Calculations on an H atom (neighbours Ga at 1.65 Å (which has 3 O), In at 2.02 Å (5 O); nearest O at 2.58 and 2.66 Å) at an O vacancy holding one H (charge +1; as H on metal; the missing O was bonded to 2 In and 1 Ga; nearest metals Ga at 1.9 Å, In at 2.0 Å, In at 2.4 Å, Ga at 3.3 Å and Zn at 3.4 Å) in InGaZnO₄ quenched into the amorphous state at 3 K ps⁻¹ with LAK on r2SCAN geometries (remark: such values missed their lab check, which had only other elements; a learned potential made the glass) yield a ²H quadrupole coupling C_Q (eQV_zz/h) of 0.067 MHz and an asymmetry ηQ of the quadrupole coupling tensor of 0.34.